According to r²SCAN+rVV10, the reaction P=O + NH3 → P(NH2)-OH of one molecule with one P=O bond in borophosphosilicate glass with a 3:2:14 molar ratio of boron to phosphorus to silicon (model composition Si28B6P4O75) (at one 1.45 Å bond picked for a low transition state, with the attacked P bonded to O at 1.45, O at 1.56, O at 1.57 and O at 1.58 Å, and the double bond's O to P at 1.45 Å, the 2nd of 2 such, in the product) (remark: the glass is a bond-switching model) has a net Bader charge of the phosphorus atom under attack of 3.73 e, a Bader charge of the double-bond O of -1.37 e, a Bader charge of the molecule-derived N of -1.53 e and a net Bader charge on the transferring H of 0.63 e.
At the r²SCAN+rVV10 level, the reaction P-O + HCl → P-Cl + H-O of one molecule with one P-O bond in glassy phosphosilicate network of composition Si32P4O74 with 0.125 P atoms per Si (at one 1.58 Å bond picked for a low transition state, with the attacked P bonded to 4 O, and the leaving O to 1 P and 1 Si at an angle of 137° to the bond, at the transition state) (remark: the glass is a bond-switching model; other bonds change too; the highest of 2 saddles) shows a net Bader charge of the phosphorus atom under attack of 3.57 e, a Bader effective charge of the departing O atom of -1.51 e, a Bader charge of the molecule-derived Cl of -0.61 e and a net Bader charge on the transferring H of 0.67 e.